First-principles data

Calculations on the band of the bend of OH bonded to B (mixed with the Si-O stretch of O bonded to B and Si; B-O stretch of O bonded to B and Si; the highest in wavenumber of 3 such; one mode per cell) at the reacting site before the step B-O-H* + Hf(NMe2)4 → B-O-Hf(NMe2)3* + HNMe2 (earlier: BCl3 binds at O-H and loses Cl as HCl, then H2O replaces the grafted group's Cl with OH, releasing HCl (twice)) on α-cristobalite SiO₂(101) with a single-silanol density of 4.9 nm⁻² (computational cell 1.6 nm² in area) with r2SCAN+rVV10 (remark: not checked against measurements) yield an integrated IR absorption intensity per cell, polarised along the surface normal of 64 km/mol.